Formula	Symmetry	Functional	Sommerfeld constant γ [mJ/(mol K²)]
N1 Ti1 V1	P4/nmm, #129	PBEsol with the coupling to phonons	3.76
Ni3 Sn7	Im-3m, #229	PBEsol with the coupling to phonons	21.94
Li1 Se4 Sn3	I4/mmm, #139	PBEsol with the coupling to phonons	13.88
N5 Nb4	I4/m, #87	PBEsol with the coupling to phonons	7.54
NbNi5Cu2	I4/mmm	PBEsol with the coupling to phonons	7.31
Ga1 Ge3 Ti2	Amm2, #38	PBEsol with the coupling to phonons	5.55
As3 Ge2 Si1	P-3m1, #164	PBEsol with the coupling to phonons	8.43
Al2 Cu15 La2	R-3m, #166	PBEsol with the coupling to phonons	41.95